{"compound": "orthorhombic Mg6Ir", "space_group": "No. 63", "method": "r2SCAN", "remark": "metallic, and in good metals electrons carry most of the heat", "bulk over shear modulus": 1.96, "longitudinal sound speed [km/s]": 4.91, "transverse sound speed [km/s]": 2.70, "mean sound speed [km/s]": 3.01, "Debye temperature [K]": 329, "minimum lattice thermal conductivity [W/(m K)]": 0.77}
{"compound": "orthorhombic CaPt2In5", "space_group": "No. 71", "method": "r2SCAN", "field gradient Vzz (Ca) [×10²¹ V/m²]": 3.58, "field gradient's asymmetry (Ca)": 0.34, "quadrupole coupling size (Ca) [MHz]": 3.54, "highest NQR line (Ca) [MHz]": 0.749}